We ran r2SCAN + spin-orbit coupling on ZrHfO4 [#115] and found that its valence spin splitting is 15 meV and its conduction spin splitting is 0.00 meV.